divanadium pentoxide (V2O5) (P4/n), (001) face | r2SCAN+rVV10 | semilocal ionisation energy: 8.64 eV | semilocal electron affinity: 7.00 eV; vs experimental value: V2O5 (Pmmn): electron affinity = 6.46 eV
AlGaS2Se (P-3m1), (0001) face | r2SCAN+rVV10 (remark: about 2.2 eV less on a face of like energy) | semilocal ionisation energy: 7.50 eV | semilocal electron affinity: 5.26 eV
wurtzite-stannite CdGeLi2S4, (010) face, against: water | r2SCAN+rVV10 | semilocal ionisation energy: 6.26 eV | semilocal electron affinity: 3.43 eV
Cs6Sb2TeZn (R-3m), (0001) face | r2SCAN+rVV10 | semilocal ionisation energy: 2.36 eV | semilocal electron affinity: 1.12 eV
CrInNbO7 (R-3), (0001) face | r2SCAN+rVV10 | semilocal ionisation energy: 9.47 eV | semilocal electron affinity: 7.02 eV
AlOsRu2ScSi3 (P-1), (10-1) face | DFT (r2SCAN) (remark: about 0.7 eV less on a face of like energy) | semilocal ionisation energy: 4.14 eV | semilocal electron affinity: 3.75 eV
GaH2InO4 (P21/m), (100) face | r2SCAN+rVV10 | semilocal ionisation energy: 7.70 eV | semilocal electron affinity: 4.35 eV
AlGa3O16Sm4Sr4 (P-1), (001) face, against: CdTe | DFT (r2SCAN) (remark: 4f levels left out) | semilocal ionisation energy: 4.55 eV | semilocal electron affinity: 0.07 eV
ordered W0.5Mo0.5O3 (P-1), (1-10) face | r2SCAN+rVV10 | semilocal ionisation energy: 8.19 eV | semilocal electron affinity: 5.91 eV
CaLaNiO6Ta (P21), (102) face, against: GaAs | r2SCAN+U (remark: about 1.3 eV more on a face of like energy) | semilocal ionisation energy: 5.29 eV | semilocal electron affinity: 1.13 eV
S3TlYZn (Cmcm), (010) face | DFT (r2SCAN) | semilocal ionisation energy: 4.80 eV | semilocal electron affinity: 2.05 eV
trisodium orthoborate (Na3BO3) (R-3c), (01-12) face | DFT (r2SCAN) | semilocal ionisation energy: 4.23 eV | semilocal electron affinity: 1.15 eV